First-principles data

## a shorted capacitor of wurtzite Ga0.67Sc0.33N (0001) between Ru-ended RuAl(001) electrodes, 8 cation planes thick, ordered alloy with zigzag chains of the rarer cation, CsCl-type RuAl strained to fit the film, single domain, at the interface that the polarization points away from
r2SCAN+rVV10 results
remark: not checked against measurements; an interface reacted
areal density of Sc(film)–Ru(electrode) contacts: 12.9 per nm²
closest Sc(film)···Ru(electrode) contact: 2.72 Å
⟨d⟩ of Sc(film)–Ru(electrode) contacts: 3.17 Å